Simulation summary

Formula  Case  Functional  Force on fluorine directed back towards the surface at 4.42 fs [eV/Å]  Force on fluorine directed back towards the surface at 9.07 fs [eV/Å]  Force on fluorine directed back towards the surface at 13.37 fs [eV/Å]  Force on fluorine directed back towards the surface at 19.34 fs [eV/Å]  Force on fluorine directed back towards the surface at 26.07 fs [eV/Å]  Force on fluorine directed back towards the surface at 34.82 fs [eV/Å]
α-phase Al2O3(0001), bare before modification, O replaced by 2 F, 0.7 per nm²  recoil ejection of F from the surface, 1.37 nm² slab at 0 K, F launched at 14.97 eV along the outward normal from 2.33 Å below the top atom, 3 bonds to substrate Al, single run  r2SCAN molecular dynamics  2.94  5.63  6.85  4.05  2.33  1.62